formula, symmetry, system, method, result
NbZrTa2Si2, "Fmm2, #42", -, vdW-DF-cx, density of states within about 0.2 eV of the Fermi level 0.628 states/eV per atom
TiV2N, "P4/nmm, #129", -, PBEsol, density of states within about 0.2 eV of the Fermi level 0.761 states/eV per atom; shear modulus (Hill average) 88.05 GPa; Young's modulus (Hill average) 234.2 GPa; elastic constant C11 365.4 GPa; elastic constant C12 178.8 GPa; elastic constant C13 148.8 GPa
Mg3Al, "Pm-3m, #221", -, MS0, density of states within about 0.2 eV of the Fermi level 0.394 states/eV per atom
ordered SrRu2SiAs0.5P0.5, "Amm2, #38", [010] axis strained uniaxially by -2%, AM05, "density of states within about 0.2 eV of the Fermi level 0.475 states/eV per atom; energy relative to the unstrained cell 5.813 meV/atom; uniaxial stress, positive in tension -5.241 GPa"
CrB-type YGe, -, [100] axis strained uniaxially by -2.4%, PBEsol, "density of states within about 0.2 eV of the Fermi level 0.534 states/eV per atom; mean Fermi velocity 4.346 10⁵ m/s; uniaxial stress, positive in tension -2.953 GPa"
W2B, I4/mcm, +4.5% uniaxial strain along [100], HSE06, "density of states within about 0.2 eV of the Fermi level 0.413 states/eV per atom; energy relative to the unstrained cell 32.27 meV/atom; uniaxial stress, positive in tension 17.84 GPa"
V3ZnCu, "I4mm, #107", -, LDA, density of states within about 0.2 eV of the Fermi level 0.688 states/eV per atom
Mg2GaSi, "Amm2, #38", [100] axis strained uniaxially by -2.25%, PBEsol, "density of states within about 0.2 eV of the Fermi level 0.231 states/eV per atom; mean Fermi velocity 8.213 10⁵ m/s; energy relative to the unstrained cell 3.677 meV/atom; uniaxial stress, positive in tension -2.815 GPa"
Mo2SnN, "P6_3/mmc, #194", -, PBEsol, density of states within about 0.2 eV of the Fermi level 0.704 states/eV per atom
Au2SbTe, "P-6m2, #187", -, r²SCAN, "density of states within about 0.2 eV of the Fermi level 0.437 states/eV per atom; Drude plasma energy (mean over directions) 6.939 eV; Drude plasma energy (in the basal plane) 6.663 eV; Drude plasma energy (along c) 7.460 eV; resistivity times mean free path, ρλ (mean over directions) 11.14 10⁻¹⁶ Ω m²; resistivity times mean free path, ρλ (in the basal plane) 12.10 10⁻¹⁶ Ω m²"
BaLaCa2Pt, P4/mmm, on the lattice of BaSrCa2Pt, PBEsol+SOC, density of states within about 0.2 eV of the Fermi level 0.857 states/eV per atom
W3Cr, Cmmm, -, r²SCAN, density of states within about 0.2 eV of the Fermi level 0.500 states/eV per atom; mean Fermi velocity 6.214 10⁵ m/s